DFT results

CaPdO3 (Cmcm), (131) surface
functional: r2SCAN+rVV10
E_surf: 1.9 J/m²

gamma-sulphur, (110) surface
functional: r2SCAN+rVV10
E_surf: 0.1 J/m²

C54 titanium disilicide (Fddd), (001) surface
functional: r²SCAN
E_surf: 2.0 J/m²

cubic vanadium monocarbide, (100) surface
functional: r²SCAN
E_surf: 1.3 J/m²
experimental value: VC (Fm-3m): mean surface energy = 1.35 J/m²

Sc2Pt2SnTe (I-42d), (110) surface
functional: r²SCAN
E_surf: 1.3 J/m²

HgIn (R-3m), (11-20) surface
functional: r2SCAN+rVV10
E_surf: 0.6 J/m²

ilmenite-type magnesium metastannate (R-3), (10-17) surface
functional: r²SCAN
E_surf: 1.2 J/m²

tristrontium tungstate (P21/c), (10-1) surface
functional: r²SCAN
remark: perhaps lowered by a distortion
E_surf: 1.1 J/m²